First-principles data

1. AuPdSn8 (C222): DFT-r2SCAN density of states N(E) averaged over approximately E_F ± 0.2 eV 0.323 states/eV per atom